DFT results

The reaction PHC(CH3)3* → PH2* + CH2C(CH3)2(g) (β-hydride elimination; the group's β H atom goes to the P atom that bore the alkyl) at the two atoms of one dimer (Ge-PHC(CH3)3 and Ge-H) on otherwise H-covered Ge(001)-2×1 (2.56 nm² cell) was studied in r2SCAN+rVV10, where its zero-point correction to the reaction energy (to the separated products) equals -0.18 eV.
Within harmonic transition-state theory on RPBE//rev-vdW-DF2, the reaction N2H4* → NH2NH* + H* on Rh(211) precovered with 1.7 hfac per nm² (1.78 nm² cell, hfac: hexafluoroacetylacetonate) (remark: the layer rearranges into a higher form than its reference, and a lower one may exist; the layer has a lower arrangement that the search missed; the barrier may be too high, as the path starts above the reactants' lowest state; the search may have missed a lower arrangement of the layer) is found to have a log10 of the forward rate constant in s⁻¹ (200 °C) of 2.9, a log10 of the forward rate constant in s⁻¹ (300 °C) of 4.8, a log10 of the forward rate constant in s⁻¹ (400 °C) of 6.1 and a log10 of the backward rate constant in s⁻¹ (300 °C, per site at unit coverages) of 4.5.
Within r2SCAN+rVV10, an adatom of F on free-standing monolayer MoS2 (2H) under 4% biaxial tension (remark: depends on the cell's size; such values missed their lab check) is found to have a transition level above valence band (0/-1) of 0.90 eV, a transition level below conduction band (0/-1) of -0.02 eV and a transition level relative to the vacuum level (0/-1) of -5.00 eV.
an intact H2 molecule in the interstitial space of amorphous In–Ga–Zn oxide (In/Ga/Zn = 5/1/3) (sites beside voids, averaged) was studied in HSE06 (relaxed in HSE06) (remark: a learned potential made the glass; not checked against measurements), where its lowest single-hop barrier (charge 0, H2 moves to another place) equals 1.06 eV.
Within optB86b-vdW on r2SCAN geometries, a palladium-for-scandium substitution (Pd_Sc) in intermetallic ScAl (space group Pm-3m) (remark: not checked against measurements; may not be converged with the cell's size) is found to have a solution energy (against bulk Pd and bulk Sc) of -0.44 eV.
The band of the O-H stretch of OH bonded to Si (one mode per cell) at the reacting site after the step O-H* + HfCl4 → O-HfCl3* + HCl on β-Si3N4(0001) with 6.0 OH and 6.0 NH per nm² (1.5 nm² cell) was studied in rev-vdW-DF2 (remark: the product may have lower forms), where its mean length of the stretching bonds equals 0.973 Å.
an In vacancy near the interface of Al2O3 on cation-terminated In0.5Ga0.5As(001) (9.3 Å into the In0.5Ga0.5As from interface 2, the lower cation-terminated (001) face of In0.5Ga0.5As against Al2O3, at a site bonded to 4 As) was studied in DFT (r2SCAN) (remark: one site in one model; one charge is only metastable; the same calculation in HSE06 missed its lab check), where its transition level above valence band of In0.5Ga0.5As (-2/-3) equals 0.46 eV.
Within ωB97M-V/C-PCM//B3LYP-D4, the aqueous-phase reaction in which peroxyacetic acid oxidizes the Ge-Ge bond of the germanium model cluster Ge(OH)2F-GeH3 (microsolvated by 3 additional H2O, c(etchant) = 1 mol/L, oxidation in multiple steps) (remark: this method missed its lab check; the change with temperature is unreliable; probably too high, as this functional overestimates saddles with a long O-O bond; ωB97M-V's barriers for Ge and SiGe are far above those from measured etch rates) is found to have a log10 of the Eyring rate per bond in s⁻¹ (80 °C, 1 mol/L of etchant) of -3.7.
Within hybrid DFT (HSE06), the boron-carbon pair (B_Si–C_N) in sinoite (disilicon dinitride oxide) (charge-state-specific ground-state geometry) (remark: not checked against measurements) is found to have a change in formation energy at a hydrostatic volume change of -1.5% (charge 0) of -127 meV, a change in formation energy at a hydrostatic volume change of +1.5% (charge 0) of 132 meV, a change in formation energy at -2% biaxial strain in the (001) plane (charge 0) of -477 meV, a change in formation energy at +2% biaxial strain in the (001) plane (charge 0) of 421 meV, a change in formation energy at -1% strain under uniaxial stress along [100] (charge 0) of -158 meV and a change in formation energy at +1% strain under uniaxial stress along [100] (charge 0) of 149 meV.
The lithium-silicon pair (Li_Ga–Si_Ga) in β-gallium(III) oxide (charge +1, at a 4-fold site of Ga, C1 symmetry, local vibrational mode: the 2nd highest of 3, mainly a stretch of O-Si) was studied in RPBE at r2SCAN's lattice (remark: its lab check passed, but had no case like this; may lie within the host's longitudinal optical band), where its harmonic wavenumber equals 842 cm-1.
Ni_Ga substitutional defect in the Ga core of a 60° full dislocation in GaAs (gallium arsenide) (space group F-43m) (Burgers vector 1/2⟨110⟩, line along ⟨110⟩, glide plane (111), core structure: glide set, with a 5/7 ring and a single period, one defect per 16.0 Å of line) was studied in HSE06 on r2SCAN geometries (remark: the same calculation in r2SCAN missed its lab check in Si; includes the potential of a charged line, which depends on the cell), where its binding energy to the dislocation (positive if they attract, charge -1) equals 0.59 eV.
Within LAK ΔSCF on r2SCAN geometries, an O atom (neighbours Ga at 1.83 Å (which has 3 O), Zn at 1.90 Å (4 O), Zn at 1.97 Å (4 O); 1.8 Å from the defect) at an O vacancy with one H 3.5 Å away (charge -1; as H on metal; the missing O was bonded to 2 Ga and 1 Zn; the metals nearest to the vacant site are Ga at 1.3 Å, Ga at 1.8 Å, Zn at 2.1 Å, Ga at 3.2 Å and Ga at 3.5 Å) in amorphous Ga-Zn oxide (Ga:Zn = 2:1) (remark: not checked against measurements; a learned potential made the glass; metals trap two of the electrons; without the cell's charged background, about 0.2 eV higher per unit of positive charge) is found to have a core-level O 1s binding-energy shift (relative to its element's mean in the defect-free film) of -1.32 eV.
Within rev-vdW-DF2, the band of the skeletal bend at C bonded to three C and Pt (mixed with the skeletal bend at Pt bonded to seven C and two Ru; skeletal bend at CH bonded to two C and Pt; the lower in wavenumber of 2 such; one mode per cell) at the reacting site after the step Pt(MeCp)Me3 → Pt(MeCp)Me2* + Me* on Ru(0001), with a quarter layer of O in hcp hollows (2×2) (1.0 nm² cell) (remark: not checked against measurements; the product may have lower forms) is found to have an infrared intensity (per cell, field normal to the surface) of 0.3 km/mol.
Within RPBE, an O vacancy near the interface of SiO2 on Si0.5Ge0.5(001) strained to Si (5.7 Å into the amorphous SiO2 from interface 1, total charge 0, reaction: Si-Si + H2 → Si-H + H-Si) (remark: one path at one site in one model; the reactants have a lower arrangement; not checked against measurements) is found to have an energy of the initial state relative to the neutral site alone and H2 in the gas of 0.96 eV.
A beryllium-for-zirconium substitution (Be_Zr) in ordered Hf0.5Zr0.5O2 (space group Cmmm) was studied in DFT (r2SCAN), where its Bader charge of the Be atom (defect charge +3) equals 1.77 e, its Bader charge of the Be atom (defect charge +2) equals 1.77 e and its Bader charge of the Be atom (defect charge -2) equals 1.77 e.
a vacancy on the Ga site near the interface of SiO2 on both polar surfaces of Al0.25Ga0.75N (interface 2: N-polar Al0.25Ga0.75N(000-1) against SiO2, site 1.2 Å into Al0.25Ga0.75N with 4 N neighbours) was studied in hybrid DFT (HSE06) (remark: one site in one model), where its net spin moment (charge state +2) equals 1 μB, its shortest distance across the vacancy, N-N (charge state +2) equals 1.16 Å and its largest Hirshfeld spin of one atom, on N (charge state +2) equals 0.55 μB.
Within DFT (r2SCAN), an O atom (bonded to 1 In and 2 Ga; 2.48 Å from the defect) at interstitial H (charge -1; as H on metal; nearest metals Ga at 1.6 Å, Ga at 1.8 Å, Ga at 2.9 Å, Ga at 3.1 Å and In at 3.2 Å) in amorphous In-Ga oxide (In:Ga = 1:2) (remark: not checked against measurements; a learned potential made the glass; usually not the lowest form at this charge; includes a lasting rearrangement of the glass; without the cell's charged background, about 0.2 eV higher per unit of positive charge; with the core hole its sign may differ) is found to have an initial-state O 1s binding-energy shift (relative to its element's mean in the defect-free film) of -0.73 eV and an initial-state O 1s binding-energy shift (relative to the same atom without the defect) of -0.27 eV.
Within r2SCAN+rVV10, the reaction AsH3(g) + Cl* → AsH2* + HCl(g) (exchange with a surface group; the molecule's H atom bonds to the surface group's Cl atom, and the rest of the molecule stays on the surface) at a surface In atom on otherwise bare InP(110) (co-adsorbed H on an adjacent P, slab supercell with 1.47 nm² surface area per side) (remark: the saddle may be that of another motion) is found to have a H-Cl distance at the transition state (a bond that the reaction forms) of 1.29 Å, a As-H distance at the transition state (a bond that the reaction breaks) of 3.57 Å, a In-Cl distance at the transition state (a bond that the reaction breaks) of 2.92 Å and a lower bound on the transition state's imaginary frequency of 26 cm-1.
A C atom (in C5H5; bonded to H and 2 C, and to Mo of the surface) of the adsorbed product of the step CoCp2 → Co(C5H5)* + C5H5* on adsorbate-free Mo (110) facet (coverage 0.89 × 10¹⁴ cm⁻²) was studied in r2SCAN+rVV10 (remark: the product may have lower forms), where its bond length C-H equals 1.08 Å, its bond length C-C equals 1.44 Å, its bond length C-Mo (to the surface) equals 2.24 Å and its height above the adsorbate-free surface's top heavy atom equals 2.3 Å.
Within PBEsol ΔSCF on r2SCAN+rVV10 geometries, a C atom (bonded to 3 H and C; one of 4 alike) of intact adsorbed Hf(OEt)4 on amorphous SiO2 with 4.1 OH per nm² (coverage 0.34 per nm²) (remark: not checked against measurements; one small patch, and a learned potential made the glass; the surface is metastable, as it has a lower form; at best metastable, as a reacted form is lower) is found to have a core-level C 1s binding-energy shift (relative to C bonded to 3 H and C in gaseous Hf(OEt)4) of -0.40 eV.
Within HSE06 (partly with r2SCAN force constants) + T-matrix and Boltzmann transport, Pt on Ga's site in ZnInGaO4 (space group R3m) (ordered model, charge -1, Pt relaxed off the site, no free-carrier scattering, 1e20 defects/cm³) (remark: the same calculation in r2SCAN missed its lab check on dopants that give free carriers; the real, disordered material conducts heat much less well) is found to have a mean phonon-defect scattering rate from the mass change alone (0.5 THz) of 0.019 ns⁻¹, a mean phonon-defect scattering rate from the mass change alone (1 THz) of 0.34 ns⁻¹, a mean phonon-defect scattering rate from the mass change alone (1.5 THz) of 2.4 ns⁻¹, a mean phonon-defect scattering rate from the mass change alone (2 THz) of 8.5 ns⁻¹, a mean phonon-defect scattering rate from the mass change alone (3 THz) of 17 ns⁻¹ and a mean phonon-defect scattering rate from the mass change alone (4 THz) of 45 ns⁻¹.
Within r2SCAN with semicore states, a Ga atom (bonded to 5 O at 1.86 to 2.14 Å) in amorphous Ga-Zn-O with Ga:Zn = 1:1 (undefected host, quenched structure no. 4) (remark: such values missed their lab check; a learned potential made the glass) is found to have a quadrupole coupling C_Q of ⁷¹Ga of 14.2 MHz.
interstitial N beneath the Si-terminated (10-11) surface of hexagonal MoSi2 (adsorbate density 5.6 N nm⁻² (4/cell), lowest-energy position of the weakest-bound atom for depths from 2.15 to 4.3 Å, remaining adsorbates on the surface) was studied in rev-vdW-DF2 (remark: the layer reconstructs the surface, and other reconstructions may be lower), where its height of N above the clean surface's top atoms equals -2.52 Å, its distance from N to the nearest Si equals 1.77 Å, its distance from N to the nearest Mo equals 1.99 Å, its distance from N to the nearest other N of the layer equals 3.07 Å and its Bader charge of N equals -1.92 e.
GaN (space group P6_3mc) doped with 6.1×10²⁰ cm⁻³ of Hg replacing 1.39% of the Ga atoms (periodic charge-neutral doping, pristine r2SCAN lattice constants, SOC not included) was studied in DFT (r2SCAN) (remark: not checked against measurements; its carriers are neither clearly free nor bound), where its magnetic moment per dopant equals 0.98 μB, its magnetic moment on Hg equals 0.07 μB and its magnetic moment on Hg's neighbors equals 0.40 μB.